{"formula": "Fe3Ni7", "sg": "C2/m, #12", "xc": "EAM (force field)", "lowest optical phonon frequency at Γ (imaginary shown as negative) [cm-1]": 149.2}
{"formula": "AuRhO2", "sg": "P63/mmc, #194", "xc": "MACE-MPA-0 (machine-learned potential)", "lowest optical phonon frequency at Γ (imaginary shown as negative) [cm-1]": 52.54}
{"formula": "Zr4NbN4", "sg": "I4/m", "xc": "PET-MAD-S 1.6 (machine-learned potential)", "lowest optical phonon frequency at Γ (imaginary shown as negative) [cm-1]": 152.7}
{"formula": "Sc6AsS5", "sg": "C2/m, #12", "xc": "SevenNet-0 (machine-learned potential)", "lowest optical phonon frequency at Γ (imaginary shown as negative) [cm-1]": 95.52}
{"formula": "Cd2SnSiP4", "sg": "I-4, #82", "xc": "DFT (PBEsol)", "lowest optical phonon frequency at Γ (imaginary shown as negative) [cm-1]": 59.58}
{"formula": "Pb2CdSn2S5", "sg": "R-3m, #166", "xc": "DFT (PBEsol)", "lowest optical phonon frequency at Γ (imaginary shown as negative) [cm-1]": 38.54}
{"formula": "NiSn2", "sg": "Pnma, #62", "xc": "PET-OMat-S (machine-learned potential)", "lowest optical phonon frequency at Γ (imaginary shown as negative) [cm-1]": 16.46}
{"formula": "Ag2HgSiS3Te", "sg": "Cm", "xc": "DFT (PBEsol)", "lowest optical phonon frequency at Γ (imaginary shown as negative) [cm-1]": 20.54}
{"formula": "PdAu6In2", "sg": "C2/m, #12", "xc": "DFT (PBEsol)", "lowest optical phonon frequency at Γ (imaginary shown as negative) [cm-1]": 44.81}
{"formula": "Pt3Cu2In", "sg": "Cmmm, #65", "xc": "PET-OMat-S (machine-learned potential)", "lowest optical phonon frequency at Γ (imaginary shown as negative) [cm-1]": 70.87}
{"formula": "Mg2Al2S3Te2", "sg": "P-3m1, #164", "xc": "rVV10", "lowest optical phonon frequency at Γ (imaginary shown as negative) [cm-1]": 31.49}
{"formula": "ZrIr6Al5", "sg": "Cmmm, #65", "xc": "MACE-MPA-0 (machine-learned potential)", "lowest optical phonon frequency at Γ (imaginary shown as negative) [cm-1]": 74.13}
{"formula": "Ta3W4", "sg": "I4/mmm, #139", "xc": "PET-MAD-S 1.6 (machine-learned potential)", "lowest optical phonon frequency at Γ (imaginary shown as negative) [cm-1]": 67.67}
{"formula": "Mo2Pd3", "sg": "I4/mmm", "xc": "PET-OMat-S (machine-learned potential)", "lowest optical phonon frequency at Γ (imaginary shown as negative) [cm-1]": 84.89}
{"formula": "Ti4SnBiN2", "sg": "P-6m2", "xc": "DFT (PBEsol)", "lowest optical phonon frequency at Γ (imaginary shown as negative) [cm-1]": 61.08}
{"formula": "Sc4RhPd2Ga", "sg": "R-3m", "xc": "DFT (PBEsol)", "lowest optical phonon frequency at Γ (imaginary shown as negative) [cm-1]": 65.43}
{"formula": "Hf2As", "sg": "P-62m, #189", "xc": "PET-OMAD-S (machine-learned potential)", "lowest optical phonon frequency at Γ (imaginary shown as negative) [cm-1]": 61.08}
{"formula": "Mg2Rh", "sg": "P-62m", "xc": "DFT (PBEsol)", "lowest optical phonon frequency at Γ (imaginary shown as negative) [cm-1]": 53.54}
{"formula": "V5Cr4Zn", "sg": "P4/mmm, #123", "xc": "MACE-MPA-0 (machine-learned potential)", "lowest optical phonon frequency at Γ (imaginary shown as negative) [cm-1]": 60.73}
{"formula": "NiNbO4", "sg": "I41md", "xc": "DFT (PBEsol)", "lowest optical phonon frequency at Γ (imaginary shown as negative) [cm-1]": 90.66}
{"formula": "TaW2Mo", "sg": "Fm-3m, #225", "xc": "DFT (PBEsol)", "lowest optical phonon frequency at Γ (imaginary shown as negative) [cm-1]": 170.7}
{"formula": "CuNi3Sn2Sb", "sg": "Cm, #8", "xc": "SevenNet-l3i5 (machine-learned potential)", "lowest optical phonon frequency at Γ (imaginary shown as negative) [cm-1]": 72.14}
{"formula": "MnFe4Co", "sg": "P3m1, #156", "xc": "SevenNet-0 (machine-learned potential)", "lowest optical phonon frequency at Γ (imaginary shown as negative) [cm-1]": 38.87}
{"formula": "InGa2Sb3", "sg": "Cmc21, #36", "xc": "MACE-MPA-0 (machine-learned potential)", "lowest optical phonon frequency at Γ (imaginary shown as negative) [cm-1]": 36.87}
{"formula": "Ba2CdAsBi", "sg": "Cmc21, #36", "xc": "DFT (PBEsol)", "lowest optical phonon frequency at Γ (imaginary shown as negative) [cm-1]": 34.94}
{"formula": "LaY4P5", "sg": "Immm, #71", "xc": "SevenNet-0 (machine-learned potential)", "lowest optical phonon frequency at Γ (imaginary shown as negative) [cm-1]": 76.01}
{"formula": "RuIrNi2Al4", "sg": "R-3m", "xc": "DFT (PBEsol)", "lowest optical phonon frequency at Γ (imaginary shown as negative) [cm-1]": 104.7}
{"formula": "Ca2AgGa5", "sg": "Cmcm, #63", "xc": "PET-MAD-S 1.6 (machine-learned potential)", "lowest optical phonon frequency at Γ (imaginary shown as negative) [cm-1]": 47.65}
{"formula": "RuAl12", "sg": "Im-3, #204", "xc": "DFT (PBEsol)", "lowest optical phonon frequency at Γ (imaginary shown as negative) [cm-1]": 148.0}
{"formula": "SrMnTeO6", "sg": "P312, #149", "xc": "DFT (PBEsol)", "lowest optical phonon frequency at Γ (imaginary shown as negative) [cm-1]": 124.4}
{"formula": "FePtCu", "sg": "Imm2, #44", "xc": "DFT (PBEsol)", "lowest optical phonon frequency at Γ (imaginary shown as negative) [cm-1]": 140.0}
{"formula": "Ni5Cu6", "sg": "C2/m", "xc": "SevenNet-0 (machine-learned potential)", "lowest optical phonon frequency at Γ (imaginary shown as negative) [cm-1]": 112.8}